r2SCAN run on Hf2Co3Ga in P63/mmc finished: field gradient Vzz (Hf) = -1.31 ×10²¹ V/m², field gradient's asymmetry (Hf) = 0.00, quadrupole coupling size (Hf) = 106 MHz, highest NQR line (Hf) = 22.8 MHz, field gradient Vzz (Co) = -3.14 ×10²¹ V/m², field gradient's asymmetry (Co) = 0.81
r²SCAN+rVV10 run on Sn6SbSe3S2 in C2/m finished: field gradient Vzz (Sb) = 8.84 ×10²¹ V/m², field gradient's asymmetry (Sb) = 0.61, quadrupole coupling size (Sb) = 116 MHz, highest NQR line (Sb) = 32.7 MHz, field gradient Vzz (S) = 1.16 ×10²¹ V/m², field gradient's asymmetry (S) = 0.56
r2SCAN run on Ti2Pt2Zn in P4/mbm finished: field gradient Vzz (Ti) = -3.98 ×10²¹ V/m², field gradient's asymmetry (Ti) = 0.97, quadrupole coupling size (Ti) = 23.8 MHz, highest NQR line (Ti) = 4.58 MHz, field gradient Vzz (Zn) = 4.32 ×10²¹ V/m², field gradient's asymmetry (Zn) = 0.00
r2SCAN run on Y12Ni5Bi in Immm finished: field gradient Vzz (Bi) = 12.7 ×10²¹ V/m², field gradient's asymmetry (Bi) = 0.65, quadrupole coupling size (Bi) = 130 MHz, highest NQR line (Bi) = 20.9 MHz
r²SCAN+U run on iron(III) oxyfluoride in Pnma finished: field gradient Vzz (Fe) = 4.99 ×10²¹ V/m², field gradient's asymmetry (Fe) = 0.31, field gradient Vzz (O) = -5.39 ×10²¹ V/m², field gradient's asymmetry (O) = 0.38, quadrupole coupling size (O) = 3.34 MHz, highest NQR line (O) = 0.975 MHz
r²SCAN+rVV10 run on Ba2P2S6 in P21/c finished: field gradient Vzz (Ba) = 4.65 ×10²¹ V/m², field gradient's asymmetry (Ba) = 0.94, quadrupole coupling size (Ba) = 26.5 MHz, highest NQR line (Ba) = 15.1 MHz, field gradient Vzz (P) = -0.71 ×10²¹ V/m², field gradient's asymmetry (P) = 0.77
r2SCAN run on Ba3Lu2O5S in P4/mmm finished: field gradient Vzz (Lu) = 36.1 ×10²¹ V/m², field gradient's asymmetry (Lu) = 0.00, quadrupole coupling size (Lu) = 3045 MHz, highest NQR line (Lu) = 653 MHz, field gradient Vzz (S) = 2.87 ×10²¹ V/m², field gradient's asymmetry (S) = 0.00
r²SCAN+rVV10 run on calcium zirconium selenide in Pnma finished: field gradient Vzz (Ca) = 0.28 ×10²¹ V/m², field gradient's asymmetry (Ca) = 0.37, quadrupole coupling size (Ca) = 0.281 MHz, highest NQR line (Ca) = 0.059 MHz, field gradient Vzz (Zr) = 3.53 ×10²¹ V/m², field gradient's asymmetry (Zr) = 0.92
r2SCAN run on Pd2Cu13 in P-1 finished: field gradient Vzz (Pd) = -1.20 ×10²¹ V/m², field gradient's asymmetry (Pd) = 0.96, quadrupole coupling size (Pd) = 19.1 MHz, highest NQR line (Pd) = 5.10 MHz
r²SCAN+rVV10 run on BaYCuSe3 in Cmcm finished: field gradient Vzz (Cu) = -1.00 ×10²¹ V/m², field gradient's asymmetry (Cu) = 0.67, quadrupole coupling size (Cu) = 5.33 MHz, highest NQR line (Cu) = 2.86 MHz
r2SCAN run on L10 MgIn finished: field gradient Vzz (Mg) = 0.11 ×10²¹ V/m², field gradient's asymmetry (Mg) = 0.00, quadrupole coupling size (Mg) = 0.512 MHz, highest NQR line (Mg) = 0.154 MHz, field gradient Vzz (In) = -4.23 ×10²¹ V/m², field gradient's asymmetry (In) = 0.00
r2SCAN run on TiP4O12 in C2/c finished: field gradient Vzz (Ti) = -3.34 ×10²¹ V/m², field gradient's asymmetry (Ti) = 0.14, quadrupole coupling size (Ti) = 19.9 MHz, highest NQR line (Ti) = 4.26 MHz